| crystal | symmetry | theory | remark | net moment [μB/atom] |
|---|---|---|---|---|
| monoclinic Cs2BeSiTe4 | C2 | DFT-r2SCAN | - | 0.00 |
| tetragonal La8Pd9Se12 | I-42d | DFT-r2SCAN | - | 0.00 |
| rock-salt VC | Fm-3m | DFT-PBEsol | - | 0.00 |
| triclinic Zn2P2S6 | P-1 | r²SCAN+rVV10 | - | 0.00 |
| fluorite-type MnF2 | - | r²SCAN+U | - | 0.00 |
| orthorhombic Sc2Zr2GeSi2Se | Cmcm | DFT-r2SCAN | - | 0.00 |
| Ba2La2GeS3 | Pmma | r²SCAN+rVV10 | - | 0.00 |
| tetragonal Sc4Hf3N8 | I4/mmm | DFT-r2SCAN | - | 0.00 |
| InAlF4 | I4/mcm | DFT-r2SCAN | - | 0.00 |
| In2Zr6C3Se6 | P63/m | DFT-r2SCAN | - | 0.00 |
| hexagonal Co3RhIr2 | P-62m | DFT-r2SCAN | - | 1.30 |
| Cs8PtSn7I8O48 | P312 | r²SCANh | - | 0.00 |
| orthorhombic Nb2GeN | Cmcm | DFT-r2SCAN | - | 0.00 |
| tetragonal NaTi3ReRu2AlBi | I-4m2 | DFT-r2SCAN | - | 0.00 |
| monoclinic CsV3O6 | P21/m | DFT-r2SCAN | the magnetic order is undecided | 0.40 |
| tetragonal Zn4PS2Br | I-4 | DFT-r2SCAN | - | 0.00 |
| trigonal Li17Zr9N18 | P3m1 | DFT-r2SCAN | - | 0.00 |
| orthorhombic SrCaMgSi2O7 | Cmm2 | DFT-r2SCAN | - | 0.00 |
| layered perovskite RbLaTa2O7 | - | DFT-HSE06 | - | 0.00 |
| monoclinic AgAlP2S6 | P21 | r²SCAN+rVV10 | - | 0.00 |
| orthorhombic LiAlO2 | Pmmn | DFT-r2SCAN | - | 0.00 |
| orthorhombic ZrNb2C2 | Immm | DFT-r2SCAN | - | 0.00 |
| hexagonal PtIn | P63/mmc | DFT-r2SCAN | - | 0.00 |
| trigonal Ti7V2Sn2C8 | P-3m1 | DFT-r2SCAN | - | 0.00 |
| AuIn | P63/mmc | DFT-r2SCAN | - | 0.00 |
| triclinic KNa5(C2O4)3 | P-1 | r²SCAN+rVV10 | - | 0.00 |
| cubic MgPdTe | F-43m | r²SCAN+rVV10 | - | 0.00 |
| monoclinic Cu2ZnSiSe3S | Cm | DFT-r2SCAN | - | 0.00 |
| HgCdSO3F4 | P21 | HSE06+D3 | - | 0.00 |
| monoclinic YHf5S8 | Cm | revTPSS | - | 0.00 |
| orthorhombic Ca2Al2SiO7 | P212121 | DFT-r2SCAN | - | 0.00 |
| hexagonal Ge2NbN4 | P63/mmc | DFT-r2SCAN | the magnetic order is undecided | 0.13 |